Computed values

Task: estimate the HSE06@PBE result for 2H-aluminum phosphide(10-10) surface (13.4 Å slab).
Answer: calculated band gap 2.5 eV
Experiment gives bulk AlP (phase not stated) a band gap of 2.45 eV (approximate).

Task: estimate the PBE+D3 result for monoclinic InSe (space group C2/m) (remark: doubtful: it includes the strain energy of another functional's geometry).
Answer: E_f -0.5 eV per atom
As measured, InSe (phase not stated) has a formation enthalpy of -28.2 kcal/mol (298 K, combustion calorimetry).

Q: What does optB88-vdW give for Si3Ge (space group P-4m2, No. 115)?
A: The highest Gamma-point phonon wavenumber of the calculated cell is 477.7 cm-1 and the alloy formation energy referenced to the Fd-3m phases of germanium and silicon is 26.01 meV atom⁻¹.

Q: What does DFT-r2SCAN give for an Al_Ga center in A15 GaMo3 (on 1 of 8 sublattice sites)?
A: The average DOS within approximately ±0.4 eV of the Fermi level is 0.422 states/eV per atom.

Task: estimate the DFT-PBEsol result for lanthanum yttrium oxide(11-20) surface (space group P-3m1, No. 164) (3.8 Å slab).
Answer: average nearest-neighbor distance 2.162 Å, distance between the top and bottom atomic planes of the slab 2.088 Å and minimum atomic pair distance r_min 2.090 Å

Q: What does PBE+D3(BJ) give for a sheet of SnSTe (space group P3m1, No. 156) (4-layer-thick film)?
A: The average nearest-neighbor distance is 2.737 Å, the distance between the outermost atomic planes is 21.76 Å and the average layer spacing d_avg is 6.198 Å.

Task: estimate the DFT-PBE result for a sheet of tin carbide.
Answer: ionization potential (IP) 4.6 eV

Q: What does DFT-PBEsol give for a K_Cs center in Os2CsO6 (space group I41/amd, No. 141) (on 1 of 4 sublattice sites)?
A: The average DOS within approximately ±0.4 eV of the Fermi level is 0.564 states/eV per atom.

Q: What does PET-OMat-S+D3(BJ) (machine-learned potential) give for Pb substituting for In in InAl3O6 (space group R3) (1 in 4)?
A: The substitutional energy is 2.9 eV.

Task: estimate the DFT-r2SCAN result for an In_P⁰ center in rock-salt indium phosphide (space group Fm-3m, No. 225) (32-atom supercell, In-rich conditions).
Answer: formation energy E_f 0.3 eV

Q: What does DFT-PBE give for a (11-20) film of Sb (about 9 Å thick, with Sn for the outermost Sb)?
A: The calculated band gap is 0.0 eV.

Q: What does DFT-r2SCAN give for Ni2Al5 (space group R-3m)?
A: The average DOS within approximately ±0.2 eV of the Fermi level is 0.387 states/eV per atom.